Relaxed structures from a DFT study of the aqueous oxidation of the Si-Si bond of Si(AsH2)(SiH3)(OH)-SiH3 (a cluster model of silicon with arsenic) by H2O2; 3 further explicit waters, multistep oxidation

They can include metastable forms and fragments. Learned potentials proposed many of the starting structures.

The reactants' complex (1 As, 17 H, 6 O and 3 Si atoms, singlet), relaxed in B3LYP-D4 in a continuum of water:
27
pbc="F F F"
O -0.98 0.981 0.013
Si -0.581 -0.247 1.079
Si -2.533 -1.25 1.921
As 0.755 -1.883 -0.049
Si 0.73 0.713 2.773
O 0.872 2.674 -0.955
O 1.58 1.9 -1.943
O 3.367 0.511 -0.503
O 0.2 -0.132 -3.251
O -2.269 0.173 -2.156
H -1.537 0.71 -0.776
H -3.322 -1.827 0.798
H -3.4 -0.284 2.651
H -2.165 -2.35 2.852
H 0.734 -2.828 1.148
H -0.432 -2.554 -0.729
H 0.02 1.849 3.421
H 1.021 -0.317 3.806
H 2.02 1.212 2.228
H 0.184 2.038 -0.615
H 2.277 1.427 -1.405
H 2.887 -0.33 -0.386
H 3.432 0.877 0.394
H 0.586 -0.945 -2.889
H 0.666 0.594 -2.773
H -2.686 -0.69 -2.011
H -1.424 -0.021 -2.641

The products' complex (1 As, 17 H, 6 O and 3 Si atoms, singlet), relaxed in B3LYP-D4 in a continuum of water:
27
pbc="F F F"
O 0.874 0.154 1.939
Si 1.054 -0.885 0.683
Si 3.103 -1.986 0.982
As -0.831 -2.329 0.514
Si 1.166 -0.232 -2.374
O -2.134 1.594 -1.8
O 1.093 -0.01 -0.733
O -0.068 2.658 -0.308
O -3.151 0.388 0.455
O -1.336 1.679 1.99
H -1.699 2.038 2.813
H 3.068 -2.796 2.228
H 4.238 -1.027 1.067
H 3.343 -2.899 -0.167
H -0.349 -3.228 1.646
H -0.181 -3.177 -0.574
H 2.415 -0.952 -2.72
H 1.158 1.108 -3
H -0.002 -1.02 -2.831
H -1.401 2.076 -1.344
H -2.795 -0.518 0.433
H -2.688 2.284 -2.195
H 0.515 1.883 -0.413
H 0.041 0.694 2.021
H -2.859 0.789 -0.401
H -0.494 2.505 0.563
H -2.08 1.21 1.525

An intermediate (1 As, 17 H, 6 O and 3 Si atoms, singlet), relaxed in B3LYP-D4 in a continuum of water:
27
pbc="F F F"
O 0.807 -1.101 -0.173
Si 0.042 0.117 -1.122
Si 0.937 2.289 -1.32
As 1.508 -0.527 -3.211
Si -1.889 -0.469 -2.333
O -0.86 0.695 0.359
O -1.789 -0.316 0.872
O -0.961 -1.842 3.027
O 1.326 -0.92 2.316
O 0.536 1.502 2.535
H 1.435 -1.642 -0.676
H 0.571 3.282 -0.269
H 2.426 2.225 -1.357
H 0.488 2.849 -2.626
H 0.996 -1.966 -3.307
H 2.755 -0.947 -2.429
H -2.072 -1.949 -2.341
H -1.742 -0.051 -3.756
H -3.163 0.125 -1.835
H -1.28 -1.515 3.882
H -2.631 0.173 0.884
H 0.495 -1.367 2.717
H -1.395 -1.275 2.347
H 1.178 -1.017 1.298
H 1.148 2.216 2.298
H -0.028 1.353 1.731
H 1.163 0.079 2.487

An intermediate (1 As, 17 H, 6 O and 3 Si atoms, singlet), relaxed in B3LYP-D4 in a continuum of water:
27
pbc="F F F"
O -0.015 -0.527 -1.19
Si -0.725 -0.372 0.642
Si 1.228 -1.347 1.513
As -1.767 0.143 2.897
Si -2.512 -1.783 0.039
O -0.848 1.352 0.51
O -0.335 2.07 -0.658
O 2.401 0.433 -1.607
O 2.223 2.379 0.334
O -1.79 0.264 -2.993
H -0.624 -0.199 -1.915
H 2.159 -1.947 0.514
H 0.861 -2.417 2.478
H 1.996 -0.31 2.259
H -0.503 0.728 3.524
H -1.5 -1.246 3.476
H -2.761 -2.743 1.15
H -3.754 -0.975 -0.126
H -2.327 -2.573 -1.21
H 0.903 -0.152 -1.375
H 0.572 2.304 -0.344
H 2.501 1.122 -0.91
H 3.085 -0.229 -1.418
H 2.299 2.062 1.249
H 2.715 3.215 0.307
H -1.576 1.11 -3.419
H -1.905 -0.361 -3.726
